Computed values

formula, symmetry, theory, largest lasting moment of a d shell in the paramagnet [μB], largest instantaneous moment of a d shell [μB], mass enhancement of the quasiparticles
Ni3Cu5, Fmmm, PBEsol+DMFT, 0.245, 0.984, 1.753